Computed values

Formula	Symmetry	Case	Method	Grain-interior phonon thermal conductivity parallel to a at 100 nm grain size [W/(m K)]	b-axis lattice thermal conductivity of a single 100 nm grain [W/(m K)]	Phonon thermal conductivity in the c direction inside one 100 nm grain [W/(m K)]
BaF2O7Si2Y2	P-1	at 600 K	r2SCAN meta-GGA	1.5	1.7	1.7
Ba3Hf2O9Zr	P-3m1	at 600 K	r2SCAN meta-GGA	2.7	2.7	2.6
AlNaO6Si2 jadeite	-	at 300 K	r2SCAN meta-GGA	5.0	5.2	8.3
K2PtCl4	P4/mmm	at 300 K	r2SCAN+rVV10	0.85	0.85	0.66